Computed values

According to ωB97M-V/SMD//B3LYP-D4, the rupture of the Sn–O linkage of SnF3–OSi(OH)3 (a molecular model of tin silicate) on reaction with HCl in water (3 further explicit waters, etchant at 1 mol/L, its parts already together, a path on which the metal first binds the new group) (remark: this method missed its lab check; the metal has fewer neighbors than in many solids, so may react far more easily than its film; the metal may hold too few waters; ωB97M-V's barriers on metals are below measured ones; forms with a further bridge, which can be much lower, were left out) has a gas-phase electronic component of the free-energy barrier at 25 °C of 62.8 kJ/mol, an implicit solvation contribution to the free energy barrier at 25 °C of -17.9 kJ/mol, a vibrational zero-point term in the activation Gibbs energy at T = 25 °C of -2.2 kJ/mol, a thermal enthalpy term in the activation free energy at 25 °C of 0.9 kJ/mol and a −TΔ‡S (25 °C) of -1.7 kJ/mol.
According to ωB97M-V/SMD//B3LYP-D4, the aqueous cleavage of the Ta-O bond of TaO(OH)2-OTaO(OH)2 (a cluster model of Ta2O5) by OH⁻ (4 further explicit waters, etchant at 1 mol/L, hydrolysis) (remark: this method missed its lab check; the metal has fewer neighbors than in many solids, so may react far more easily than its film; the metal may hold too few waters; ωB97M-V's barriers on metals are below measured ones; forms with a further bridge, which can be much lower, were left out) has a gas-phase electronic component of the free-energy barrier at 25 °C of 61.6 kJ/mol, an implicit solvation contribution to the free energy barrier at 25 °C of -11.7 kJ/mol, a vibrational zero-point term in the activation Gibbs energy at T = 25 °C of 2.9 kJ/mol, a thermal enthalpy term in the activation free energy at 25 °C of -3.4 kJ/mol and a −TΔ‡S (25 °C) of 7.3 kJ/mol.
According to ωB97M-V/SMD//B3LYP-D4, the aqueous cleavage of the Si-N bond of Si(NH2)2(OH)-NHSiH3 (a cluster model of silicon nitride) by H3PO4 (4 further explicit waters, etchant at 1 mol/L, associative path) (remark: this method missed its lab check; probably overstates the barrier, as another protonated group would leave first; ωB97M-V's Si-N barriers are far below those from measured etch rates) has a gas-phase electronic component of the free-energy barrier at 25 °C of 36.7 kJ/mol, an implicit solvation contribution to the free energy barrier at 25 °C of 3.1 kJ/mol, a vibrational zero-point term in the activation Gibbs energy at T = 25 °C of -11.1 kJ/mol, a thermal enthalpy term in the activation free energy at 25 °C of -6.4 kJ/mol and a −TΔ‡S (25 °C) of 13.8 kJ/mol.
According to ωB97M-V/SMD//B3LYP-D4, hydrolytic Si–F scission in Si(OH)3-F by H3O⁺ under acidic aqueous conditions (6 further explicit waters, etchant at 1 mol/L, associative path) (remark: this method missed its lab check; probably too high, as the hydronium must stay beside the bond) has a gas-phase electronic component of the free-energy barrier at 25 °C of -3.9 kJ/mol, an implicit solvation contribution to the free energy barrier at 25 °C of 8.7 kJ/mol, a vibrational zero-point term in the activation Gibbs energy at T = 25 °C of 12.3 kJ/mol, a thermal enthalpy term in the activation free energy at 25 °C of -7.4 kJ/mol and a −TΔ‡S (25 °C) of 67.4 kJ/mol.
At the ωB97M-V/SMD//B3LYP-D4 level, the oxidation of the Si–Ge bond in the SiGe cluster model SiH2(GeH3)-GeH3 by HO2⁻ in water (1 further explicit water, etchant at 1 mol/L, multistep oxidation) (remark: this method missed its lab check; with so few waters the barrier may be far off; ωB97M-V's barriers for Ge and SiGe are far above those from measured etch rates) shows a gas-phase electronic component of the free-energy barrier at 25 °C of -137.2 kJ/mol, an implicit solvation contribution to the free energy barrier at 25 °C of 129.1 kJ/mol, a vibrational zero-point term in the activation Gibbs energy at T = 25 °C of 0.9 kJ/mol, a thermal enthalpy term in the activation free energy at 25 °C of 2.1 kJ/mol and a −TΔ‡S (25 °C) of 43.7 kJ/mol.
According to ωB97M-V/SMD//B3LYP-D4, the aqueous Si(SiH3)3–Br + F⁻ reaction (Si–Br scission, cluster model of Si after halogen etching) (6 further explicit waters, etchant at 1 mol/L, associative path) (remark: this method missed its lab check; rough, as its top isn't a saddle) has a gas-phase electronic component of the free-energy barrier at 25 °C of -45.6 kJ/mol, an implicit solvation contribution to the free energy barrier at 25 °C of 12.4 kJ/mol, a vibrational zero-point term in the activation Gibbs energy at T = 25 °C of 3.5 kJ/mol, a thermal enthalpy term in the activation free energy at 25 °C of 4.3 kJ/mol and a −TΔ‡S (25 °C) of 46.4 kJ/mol.
At the ωB97M-V/SMD//B3LYP-D4 level, the aqueous oxidation of the Si-H bond of Si(GeH3)3-H (a cluster model of SiGe) by H2O2 with HCl (3 further explicit waters, etchant at 1 mol/L, its parts already together, one-step oxidation) (remark: this method missed its lab check; probably too high, as this functional overestimates saddles with a long O-O bond) shows a gas-phase electronic component of the free-energy barrier at 25 °C of 60.8 kJ/mol, an implicit solvation contribution to the free energy barrier at 25 °C of 32.7 kJ/mol, a vibrational zero-point term in the activation Gibbs energy at T = 25 °C of -7.1 kJ/mol, a thermal enthalpy term in the activation free energy at 25 °C of 3.5 kJ/mol and a −TΔ‡S (25 °C) of 48.5 kJ/mol.
At the ωB97M-V/SMD//B3LYP-D4 level, the aqueous cleavage of the Sc-N bond of ScF2(H2O)-NHSc(OH)2(H2O) (a cluster model of ScN) by H2O2 (keeping its O-O bond) (3 further explicit waters, etchant at 1 mol/L, a path on which the metal first binds the new group) (remark: this method missed its lab check; the metal has fewer neighbors than in many solids, so may react far more easily than its film; the metal may hold too few waters; ωB97M-V's barriers on metals are below measured ones; forms with a further bridge, which can be much lower, were left out) shows a gas-phase electronic component of the free-energy barrier at 25 °C of 57.6 kJ/mol, an implicit solvation contribution to the free energy barrier at 25 °C of 0.8 kJ/mol, a vibrational zero-point term in the activation Gibbs energy at T = 25 °C of -10.3 kJ/mol, a thermal enthalpy term in the activation free energy at 25 °C of -2.4 kJ/mol and a −TΔ‡S (25 °C) of 3.7 kJ/mol.
At the ωB97M-V/SMD//B3LYP-D4 level, the aqueous cleavage of the Si-O bond of Si(OH)F2-OH by two HF (3 further explicit waters, etchant at 1 mol/L, its parts already together, associative path) (remark: this method missed its lab check) shows a gas-phase electronic component of the free-energy barrier at 25 °C of 1.4 kJ/mol, an implicit solvation contribution to the free energy barrier at 25 °C of -21.5 kJ/mol, a vibrational zero-point term in the activation Gibbs energy at T = 25 °C of 4.9 kJ/mol, a thermal enthalpy term in the activation free energy at 25 °C of -2.2 kJ/mol and a −TΔ‡S (25 °C) of 57.0 kJ/mol.
At the ωB97M-V/SMD//B3LYP-D4 level, Cd–S bond cleavage in Cd(OH)(H2O)2-SH (a cluster model of CdS) by HF in aqueous solution (3 further explicit waters, etchant at 1 mol/L, a path on which the metal first binds the new group) (remark: this method missed its lab check; the metal has fewer neighbors than in many solids, so may react far more easily than its film; the metal may hold too few waters; ωB97M-V's barriers on metals are below measured ones) shows a gas-phase electronic component of the free-energy barrier at 25 °C of 37.0 kJ/mol, an implicit solvation contribution to the free energy barrier at 25 °C of 18.5 kJ/mol, a vibrational zero-point term in the activation Gibbs energy at T = 25 °C of 3.4 kJ/mol, a thermal enthalpy term in the activation free energy at 25 °C of -6.7 kJ/mol and a −TΔ‡S (25 °C) of 11.8 kJ/mol.
According to ωB97M-V/SMD//B3LYP-D4, the cleavage of the Ga–N bond by aqueous HF2⁻ in the Ga(OH)2(H2O)-NHGa(OH)2(H2O) cluster model of GaN (3 further explicit waters, etchant at 1 mol/L, a path on which the metal first binds the new group) (remark: this method missed its lab check; the metal has fewer neighbors than in many solids, so may react far more easily than its film; the metal may hold too few waters; ωB97M-V's barriers on metals are below measured ones; forms with a further bridge, which can be much lower, were left out) has a gas-phase electronic component of the free-energy barrier at 25 °C of 35.1 kJ/mol, a vibrational zero-point term in the activation Gibbs energy at T = 25 °C of -4.0 kJ/mol, a thermal enthalpy term in the activation free energy at 25 °C of -2.2 kJ/mol and a −TΔ‡S (25 °C) of 4.4 kJ/mol.
According to ωB97M-V/SMD//B3LYP-D4, the aqueous-phase reaction of H2O with Si(SiH3)F2-SiH3 (Si cluster model) that breaks the Si-Si bond (2 further explicit waters, in pure water, associative path) (remark: this method missed its lab check) has a gas-phase electronic component of the free-energy barrier at 25 °C of 114.9 kJ/mol, an implicit solvation contribution to the free energy barrier at 25 °C of -74.3 kJ/mol, a vibrational zero-point term in the activation Gibbs energy at T = 25 °C of 5.2 kJ/mol, a thermal enthalpy term in the activation free energy at 25 °C of -4.9 kJ/mol and a −TΔ‡S (25 °C) of 51.7 kJ/mol.
According to ωB97M-V/SMD//B3LYP-D4, the aqueous cleavage of the Si-O bond of Si(OSiH3)(OH)2-OSiH3 (a cluster model of SiO2) by H3PO4 with H3O⁺ (3 further explicit waters, etchant at 1 mol/L, its parts already together, associative path) (remark: this method missed its lab check) has a gas-phase electronic component of the free-energy barrier at 25 °C of -0.8 kJ/mol, an implicit solvation contribution to the free energy barrier at 25 °C of -14.4 kJ/mol, a vibrational zero-point term in the activation Gibbs energy at T = 25 °C of 18.3 kJ/mol and a thermal enthalpy term in the activation free energy at 25 °C of -8.1 kJ/mol.
At the ωB97M-V/SMD//B3LYP-D4 level, the aqueous oxidation of the Ge-H bond of GeH2(SiH3)-H (a cluster model of SiGe) by H2O2 with HF (3 further explicit waters, etchant at 1 mol/L, its parts already together, one-step oxidation) (remark: this method missed its lab check; B3LYP-D4 and ωB97M-V disagree, so the saddle may be misplaced; probably too high, as this functional overestimates saddles with a long O-O bond; ωB97M-V's barriers for Ge and SiGe are far above those from measured etch rates) shows a gas-phase electronic component of the free-energy barrier at 25 °C of 125.1 kJ/mol, an implicit solvation contribution to the free energy barrier at 25 °C of -7.4 kJ/mol, a vibrational zero-point term in the activation Gibbs energy at T = 25 °C of -10.1 kJ/mol, a thermal enthalpy term in the activation free energy at 25 °C of 2.0 kJ/mol and a −TΔ‡S (25 °C) of 43.1 kJ/mol.
At the ωB97M-V/SMD//B3LYP-D4 level, the aqueous reaction in which F⁻ breaks the Ge-Ge bond of the Ge model cluster Ge(GeH3)(OH)2-GeH3 (2 further explicit waters, etchant at 1 mol/L, associative path) (remark: this method missed its lab check; ωB97M-V's barriers for Ge and SiGe are far above those from measured etch rates) shows a gas-phase electronic component of the free-energy barrier at 25 °C of -63.3 kJ/mol, an implicit solvation contribution to the free energy barrier at 25 °C of 125.2 kJ/mol, a vibrational zero-point term in the activation Gibbs energy at T = 25 °C of -7.1 kJ/mol, a thermal enthalpy term in the activation free energy at 25 °C of -1.3 kJ/mol and a −TΔ‡S (25 °C) of 53.0 kJ/mol.
According to ωB97M-V/SMD//B3LYP-D4, H3O⁺-mediated hydrolysis of the Ge-H bond of the Ge(SiH3)3-H cluster (model for SiGe) in water (3 further explicit waters, etchant at 1 mol/L, direct path with no adduct) (remark: this method missed its lab check; ωB97M-V's barriers for Ge and SiGe are far above those from measured etch rates) has a gas-phase electronic component of the free-energy barrier at 25 °C of 63.9 kJ/mol, an implicit solvation contribution to the free energy barrier at 25 °C of 35.6 kJ/mol, a vibrational zero-point term in the activation Gibbs energy at T = 25 °C of -0.8 kJ/mol, a thermal enthalpy term in the activation free energy at 25 °C of 1.3 kJ/mol and a −TΔ‡S (25 °C) of 51.0 kJ/mol.